Calculated properties

* tetragonal MgYScNi₂ (I4̄m2): PBEsol formation energy from the elements -0.25 eV atom⁻¹
* rhombohedral Ca₂CoPt₃ (R3̄m): HSE06 (remark: not the ground state) formation energy from the elements -0.89 eV atom⁻¹
* rhombohedral Ba₂NCl (R3̄m): LDA softest optical mode frequency at q = 0 (negative if unstable) 70.41 cm⁻¹
* hcp calcium metal: r2SCAN S-wave velocity of the polycrystalline material 2.140 km s⁻¹, elastic-constant Debye temperature T_D 203.0 K; vs observed: Ca (fcc (A1), Fm-3m): transverse speed of sound = 2210 m/s (348 K); Ca (fcc, Fm-3m): Debye temperature = 230 K
* trigonal BaRuAsO₆ (P312): MACE-MPA-0 (machine-learned potential) (remark: not the ground state) atomic volume 15.0 A^3/atom
* tetragonal DyRuSi₃ (I4mm): MACE-MPA-0 (machine-learned potential) softest optical mode frequency at q = 0 (negative if unstable) 88.81 cm⁻¹
* monoclinic PbHg₂TeSSe (P2₁), on the lattice of CdHg2TeSSe: r2SCAN softest optical mode frequency at q = 0 (negative if unstable) 22.55 cm⁻¹
* Zr2Se (Cmcm): optB88-vdW DOS within ~0.4 eV of E_F 0.612 states/eV per atom
* rhombohedral SrBi₂O₄ (R3̄m), +4.5% uniaxial strain along [11-20], other dimensions held: rVV10 strain energy E_s 13.72 meV per atom, uniaxial stress (tension positive) 4.732 GPa
* monoclinic ordered Cd₀.₅Zn₀.₅SiSbP (C2): SevenNet-l3i5 (machine-learned potential) formation energy from the elements -0.07 eV atom⁻¹
* rhombohedral RaPdI₆ (R3̄m): r2SCAN atomic volume 40.1 A^3/atom
* half-Heusler CdCuSb: BEEF-vdW calculated bandgap energy 0.00 eV
* monoclinic BeCdHgSe₃ (Cm): LDA (remark: doubtful: it includes the strain energy of another functional's geometry) formation energy from the elements -0.48 eV atom⁻¹
* InOCl (Pmmn): DD-RSH-CAM calculated bandgap energy 5.66 eV
* hexagonal SrMg₃Cd₂ (P6/mmm): PET-OMat-S (machine-learned potential) (remark: without LO-TO splitting) maximum zone-center phonon frequency (no LO-TO splitting) 281 cm⁻¹
* monoclinic MgH₄O₂Br₂ (C2/m): SevenNet-l3i5 (machine-learned potential) formation energy from the elements -1.25 eV atom⁻¹
* tetragonal BeHg₄Se₅ (I4̄): PET-OMAD-S+D3(BJ) (machine-learned potential) B_0 59 GPa
* orthorhombic MnAlSn (Pnma), -1.6% biaxial strain in the (001) plane: HSE06 cell length a 6.406 Å, length of lattice vector b 3.177 Å, c lattice constant 8.774 Å, crystallographic density D_x 7.463 g/cm³, mean distance to the closest neighbouring atom 2.580 Å, minimum first-shell distance around Mn 2.553 Å
* tetragonal Sr₂PtCoSi₂ (P4̄m2): r2SCAN formation energy from the elements -0.62 eV atom⁻¹
* monoclinic ordered Cs₀.₂₅Rb₀.₂₅K₀.₅I (P2/m), at 4 GPa: r2SCAN (remark: without LO-TO splitting) maximum zone-center phonon frequency (no LO-TO splitting) 165 cm⁻¹
* Nb3Ge2Sn (P3m1): PET-OMat-S (machine-learned potential) atomic volume 22.0 A^3/atom
* CaLa7Zn2 (Amm2): r2SCAN DOS within ~0.4 eV of E_F 1.313 states/eV per atom, ω_max(Γ) of the simulation cell 149.1 cm⁻¹, mixing enthalpy with respect to I4/mmm Ca₄Zn and I4/mmm La₄Zn 25.70 meV per atom
* monoclinic ZnSnSb₂ (zinc tin antimonide) (Cm): PBEsol (remark: doubtful: it relaxed to a cell whose proportions differ from the given one's by over 8%) atomic volume 30.9 A^3/atom
* orthorhombic BeZn₃SeTeS₂ (Pmm2): PBEsol (remark: doubtful) static dielectric constant 10.0